DFT results

We ran LDA on Ag2BiPO6 (#146) (-2.4% axial strain in the [0001] direction) and found that its average strain perpendicular to the loading direction is 0.883 %.
We ran PBEsol on ScTaSbP (#187) (-1.2% axial strain in the [1-100] direction) and found that its average strain perpendicular to the loading direction is 0.406 %.
When ScCu2PS2 (I4/mmm) (-2% uniaxial strain along [100]) is calculated with PBEsol (remark: doubtful), the average strain perpendicular to the loading direction is 0.682 %.
We ran PBE on δ-MoN (#186) (+0.5% axial strain in the [0001] direction) and found that its average strain perpendicular to the loading direction is -0.147 %.
We ran PBEsol on CsSrCl3 (#8) (+0.75% axial strain in the [100] direction) and found that its average strain perpendicular to the loading direction is -0.270 %.
We ran PBE on CsRbFCl (#99) (+0.5% axial strain in the [110] direction) and found that its average strain perpendicular to the loading direction is -0.134 %.
When InAlSb2 (#156) (+0.75% axial strain in the [11-20] direction) is calculated with r2SCAN, the average strain perpendicular to the loading direction is -0.187 %.
We ran PBEsol on MgCd2SeTe2 (#156) (-1.6% axial strain in the [1-100] direction) and found that its average strain perpendicular to the loading direction is 0.567 %.